Simulation summary

crystal; symmetry; system; theory; result
disodium disulfate; #2; -; TPSSh; "calculated widest gap near the Fermi level 6.839 eV; calculated gap between filled and empty levels 6.839 eV"
Ga6AlAsSb6; Imm2; -; DFT-LDA; calculated gap between filled and empty levels 0.017 eV
Mg2HfIn; #123; neutral vacancy on the Mg sublattice, 32-atom supercell, referenced to the pure elements; DFT (PBEsol); defect formation energy 1.6 eV
CoAg; #156; (11-20) slab, 8.1 Å thick; r2SCAN meta-GGA; net moment 1.0 μB per atom